Computed values

[DFT-LDA] hexagonal copper zinc arsenide (CuZnAs) (space group P6₃mc, hexagonal): computed Eg = 0.0 eV
[r2SCAN meta-GGA] PdNiF6 (space group R-3), +2.25% shear strain between [0001] and [11-20]: net magnetic moment μ = 0.2 Bohr magnetons per atom; vs expt.: unstrained PdNiF6 (LiSbF6 type, R-3): saturation moment per atom 0.177 μB (4.2 K, magnetization vs 1/H)
[DFT-LDA] monoclinic TaWRu₄Ir₂ intermetallic (space group C2/m, monoclinic): mean atomic volume = 14 Å³ per atom
[HSE06 hybrid DFT] trigonal indium antimonide (In₃Sb₂) (space group P-3m1, trigonal): mean atomic volume = 31 Å³ per atom